Calculated properties

MgMo2O4 (space group Fd-3m), temperature: 300, mass of: Mg, mass: 240.0 by Boltzmann equation in r²SCAN+U, with Mg's mass set to 240 (remark: without scattering by spins) => r2SCAN+U Boltzmann-transport lattice thermal conductivity κ_lat at room temperature, averaged over x, y and z, with the mass of one element artificially changed 18.62 W/mK, maximum directional κ_lat at room temperature from the phonon BTE with r²SCAN+U force constants and an artificial mass for one element 18.62 W/mK, lattice thermal conductivity along the least conductive direction at room temperature (BTE, r2SCAN+U, atomic mass of one element modified) 18.62 W/mK, lattice thermal conductivity anisotropy ratio κ_max/κ_min at room temperature (BTE, r2SCAN+U, one element's mass changed) 1.00, isotopically pure κ_lat at room temperature (orientational average, phonon BTE, r²SCAN+U, mass substitution on one element) 20.38 W/mK, r²SCAN+U phonon BTE thermal conductivity in the a direction at room temperature with a modified mass for one atomic species 18.62 W/mK
Cu2MgSiSe4 (space group Pmn21) by phonons at Γ and the response to a field (r²SCAN) => relative permittivity εr (static, AMSET input) 9.0, ħω_po 35 meV